First-principles data

Task: estimate the DD-PBE0 on HSE06 geometries result for N on O's site next to Nb on Hf's site in monoclinic HfO2 [P21/c] (charge +1, spin 1/2, on the O site with 3 Hf at a mean 2.08 Å, about C1 symmetry, nucleus: Hf with 6 O at 2.04 to 2.24 Å and 1 N at 2.17 Å, 2.17 Å from the atom with the most spin) (remark: hardly checked against measurements for such a metal; this charge is never the stable one; the isotropic part lacks core polarization).
Answer: isotropic hyperfine coupling constant of ¹⁷⁷Hf -17.6 MHz and ¹⁷⁷Hf anisotropic hyperfine parameter b (A∥ = a + 2b) 1.11 MHz

Task: estimate the PBEsol on HSE06 geometries result for an yttrium–lanthanum defect pair (Y_Zr–La_Zr) in ordered Hf0.5Zr0.5O2 [Pc] (polar orthorhombic phase, Hf and Zr in alternate (001) planes, charge -1, spin 1/2, about C1 symmetry, nucleus: Hf with 7 O at 2.03 to 2.26 Å, 2.06 Å from the atom with the most spin) (remark: this charge is never the stable one; the isotropic part lacks core polarization).
Answer: isotropic hyperfine coupling constant of ¹⁷⁷Hf -18.1 MHz and ¹⁷⁷Hf anisotropic hyperfine parameter b (A∥ = a + 2b) -0.60 MHz